Simulation summary

compound & space group & system & theory & remark & result \\
\hline
YCuS$_2$ & Pnma, no. 62 & point defect As$_{\mathrm{S}}$ (4-fold site), 1 in every 16 substituted & WC & doubtful: it includes the strain energy of another functional's geometry & energy of substitution 2.99 eV \\
Ir$_2$Pd$_3$ & R$\bar{3}$m, no. 166 & - & SevenNet-l3i5 (machine-learned potential) & - & mean atomic volume 15.2 Å³ per atom \\
Heusler MnCo$_2$Ge & - & point defect In$_{\mathrm{Co}}$, 1 in every 16 substituted & GGA-PBEsol & doubtful: the average over energy may be far from the value at the Fermi level itself, and can even change the other way & electron spin polarization in an energy window around E$_F$ 40.15 % \\
orthorhombic GdInO$_3$ & - & - & GGA-PBEsol & - & largest atomic spin magnetic moment 6.853 μB \\
Y$_8$BiTe$_4$Se$_3$ & R$\bar{3}$m, no. 166 & point defect Se$_{\mathrm{i}}^{×}$, 32-atom simulation cell, with respect to the elemental phases & GGA-PBEsol & - & formation energy 1.10 eV \\
Al$_7$P$_4$As$_3$ & P1, no. 1 & point defect P$_{\mathrm{i}}^{×}$, 28-atom simulation cell & LDA & - & calculated energy separation between the highest filled and lowest empty states 0.000 eV \\
AuAsTe(100) surface & C2/m, no. 12 & t$_{film}$ = 11.5 Å & r²SCAN & - & mean distance to the closest neighbouring atom 2.523 Å; vertical distance between the film's topmost and bottommost nuclei 10.35 Å; separation of the closest pair of atoms 2.440 Å \\
MgRhSb(110) surface & F$\bar{4}$3m, no. 216 & t$_{film}$ = 13.1 Å & HSE & - & WF 4.17 eV \\
Ga$_7$P$_3$As$_3$Sb & R3m, no. 160 & point defect In$_{\mathrm{Ga}}$ (site 5 of 7), 1 in every 21 substituted & HSE & - & calculated largest gap near E$_F$ 0.564 eV; calculated energy separation between the highest filled and lowest empty states 0.564 eV \\
MgAgP(110) surface & F$\bar{4}$3m, no. 216 & t$_{film}$ = 4.3 Å & HSE12s & doubtful: it includes the strain energy of another functional's geometry & surface energy σ 0.65 J m-2 \\
Ag2Ga2S3Te & C2 & Pb substituting for Ga, 1 in 8 & LDA & doubtful & total magnetic moment per cell 0.095 μB; largest atomic spin magnetic moment 0.009 μB \\
FeCoNi3 & R3m & - & LDA & doubtful: it includes the strain energy of another functional's geometry & ΔE$_f$ 0.01 eV atom⁻¹ \\